DFT results

Li6Au5Cd in Immm, #71 by r²SCAN -> Li–Au nearest-neighbor distance 2.63 Å, Li–Cd nearest-neighbor distance 2.78 Å
BaAgGa2Sn in Imm2, #44 by r²SCAN -> Ag–Ga nearest-neighbor distance 2.63 Å, Ga–Sn nearest-neighbor distance 2.79 Å, Ba–Ga nearest-neighbor distance 3.53 Å
CsHoMgCl6 in P312 by r2SCAN+rVV10 -> Mg–Cl nearest-neighbor distance 2.51 Å, Ho–Cl nearest-neighbor distance 2.62 Å, Cs–Cl nearest-neighbor distance 3.43 Å
Sc3PdGe3 in C2/m by r²SCAN -> smallest germanium–germanium separation d_min 2.45 Å, Pd–Ge nearest-neighbor distance 2.45 Å, Sc–Ge nearest-neighbor distance 2.78 Å
Ti3BiH in Pm-3m by r²SCAN -> Ti–H nearest-neighbor distance 2.11 Å, Ti–Bi nearest-neighbor distance 2.98 Å
VPd3Pt3 in P6_3/m, #176 by r²SCAN -> V–Pd nearest-neighbor distance 2.70 Å, Pd–Pt nearest-neighbor distance 2.71 Å
LaScTe3 in Pnma, #62 by r2SCAN+rVV10 -> Sc–Te nearest-neighbor distance 2.87 Å, La–Te nearest-neighbor distance 3.18 Å
Ca3RhZn8 in R3m, #160 by r²SCAN -> smallest zinc–zinc separation d_min 2.56 Å, Ca–Zn nearest-neighbor distance 2.94 Å, Rh–Zn nearest-neighbor distance 2.94 Å